Calculated properties

Calculations on K7Li5Ba5Zn6GeF36 (Cm) with hybrid DFT (HSE06) yield a calculated bandgap of 5.4 eV. With DFT (r2SCAN), we obtain for GdBi11O12(CO3)(SO3)5 (P1) a mass density of 7.60 g/cc, an energy above the lowest-energy combination of other phases of 64 meV/atom and a cohesive energy Ec of 4.33 eV atom⁻¹. With r²SCAN, without spin-orbit coupling, over all directions, we obtain for ZnHfN2 (P3m1) an average electron effective mass of 1.01 m_0. Calculations on Ba9Ga8C48 (P-6m2) with r²SCAN+rVV10 yield a formation energy per atom of -0.2 eV atom⁻¹. Calculations on Ce2Ac2O7 (Fd-3m) with r²SCAN+rVV10 yield a B0 of 139 GPa. Calculations on the (100) surface of Y3BiO3 (C2/m) with DFT (r2SCAN) yield a surface formation energy of 0.8 J m-2. With DFT (r2SCAN), we obtain for ScZr2Al (I4/mmm) a mass density of 4.99 g/cc, an energy above the lowest-energy combination of other phases of 44 meV/atom, a cohesive energy Ec of 5.01 eV atom⁻¹ and a density of states at the Fermi energy of 0.84 per eV per atom. Calculations on InNbMoO7 (P-3) with G₀W₀@r²SCAN yield a bandgap calculated with G0W0 of 4.91 eV. With the RPA on formation and cohesion (on r²SCAN's orbitals), we obtain for cubic perovskite BaNbO3 (Pm-3m) a compound formation energy from RPA total energies of -3.06 eV atom⁻¹ and a RPA atomization energy per atom of 6.29 eV atom⁻¹. With DFT (r2SCAN), we obtain for Lu3C2 (C2/m) (remark: the magnetic order is undecided) a total magnetic moment per atom of 0.2 μB per atom. Calculations on the (110) surface of Y2Ge2O7 (C2/m) with DFT (r2SCAN) yield an ionization potential of 6.8 eV. Calculations on Ag8HfNb7O24 (R3) with DFT (r2SCAN) yield an atomic volume of 12 Å^3/atom. Calculations on Na2BaMg(PO4)2 (P-3) with hybrid DFT (HSE06) yield a calculated smallest direct gap of 7.37 eV. Calculations on PaCoSn (F-43m) with DFT (r2SCAN) yield a shear modulus of 57 GPa and a Young's modulus of elasticity of 150 GPa. With hybrid DFT (HSE06), we obtain for HfB4O8 (C2/c) an atomic volume of 8 Å^3/atom. With DFT (r2SCAN), we obtain for the (101) surface of ZrAg3 (I4/mmm) a surface formation energy of 1.4 J m-2. With r²SCAN+rVV10, we obtain for NbMoPt6 (P4/mmm) (remark: the magnetic order is undecided) a max. atomic moment of 0.60 μ_B, a magnetisation μ0M of 0.07 T, an abs(P(EF)) of 16 % and a ferromagnetic stabilization energy relative to the lowest competing magnetic order of 0.0 meV per magnetic atom. Calculations on Sc8Al (Cmcm) with DFT (r2SCAN) (remark: the magnetic order is undecided) yield a total magnetic moment per atom of 0.1 μB per atom. Calculations on FeNiPt (Pnma) with DFT (r2SCAN) yield an atomic volume of 13 Å^3/atom. With r²SCAN+rVV10, we obtain for TlPO4 (I41/amd) a total magnetic moment per atom of 0.0 μB per atom. Calculations on FeSi22O44(PO4) (P1) with PBE0 yield a mass density of 2.58 g/cc and an energy above the lowest-energy combination of other phases of 26 meV/atom. Calculations on a (110)-oriented surface of defect chalcopyrite ZnIn2Te4 with DFT (r2SCAN) (remark: may be polar) yield a surface formation energy of 0.4 J m-2. With DD-RSH-CAM with spin-orbit coupling, we obtain for clinopyroxene ZnSiO3 an offset of the lowest direct gap above the band gap calculated with DD-RSH-CAM of 0.15 eV. Calculations on KCuU2V2O12 (P2_1/c) with DFT (r2SCAN) yield a calculated smallest direct gap of 1.52 eV.